## surface reaction SiI$_{2}$CH$_{2}$CHCH$_{2}$_ads → SiICH$_{2}$CHCH$_{2}$_ads + I_ads on NiSi(010) terminated by both Ni and Si atoms (axis convention b < a < c)
optB88-vdW//rev-vdW-DF2 results
remark: not checked against measurements
reaction energy (each species adsorbed separately): -0.20 eV

## the reaction (EtCp)* + O* → cyclo[C(CH2CH2)CHCHCHCH]* + OH* on Mo(110)
RPBE//rev-vdW-DF2 results
remark: not checked against measurements
reaction energy (each species adsorbed separately): 0.98 eV

## reaction Ru(cyclo[C(CHCH3)CHCHCHCH])(dmpd)* → Ru(dmpd)* + cyclo[C(CHCH3)CHCHCHCH]* on Ru(0001), dmpd: 2,4-dimethylpentadienyl
rev-vdW-DF2 results
remark: this method puts whole depositions too far uphill
reaction energy (each species adsorbed separately): -0.33 eV

## reaction of adsorbed H$_{2}$ with adsorbed Cl to give adsorbed HCl and adsorbed H on Si-terminated IrSi(011) (lattice constants b < a < c)
optB88-vdW//rev-vdW-DF2 results
remark: not checked against measurements
reaction energy (each species adsorbed separately): 0.82 eV